Calculated properties

According to r2SCAN+rVV10, SnWS$_{4}$ (P2/m) (under 2 GPa) has an electronic density of states near the Fermi level (within about 0.2 eV) of 0.270 states/eV per atom.
At the GGA-PBEsol level, K2MoCl6 (Fm-3m) shows an electronic density of states near the Fermi level (within about 0.2 eV) of 0.551 states/eV per atom and a spin polarization P close to the Fermi level of 100 %.